First-principles data

| Crystal | Symmetry | Case | Method | Lowest principal value of the force dipole tensor at defect charge q = -2, Fermi level at the top of the valence band (positive when it dilates the crystal) [eV] | Middle eigenvalue of the elastic dipole tensor, charge state -2, E_F at the valence band maximum (positive for lattice expansion) [eV] | Maximum principal elastic dipole, charge -2, E_F − E_VBM = 0 (positive for expansion) [eV] |
|---|---|---|---|---|---|---|
| zinc-blende InP | F-43m | Si on In's site next to a vacancy of In, in its lowest form at each charge | DD-r²SCAN | -17.5 | -16.7 | -14.1 |